Calculated properties

formula; symmetry; system; functional; result
In5AlP4As2; P3m1; -; r2SCAN meta-GGA; volume 26 Å³ per atom
Ge6Se5Te; C2/m; +1% uniaxial deformation along [010]; HSE06 hybrid DFT; calculated band gap 0.3 eV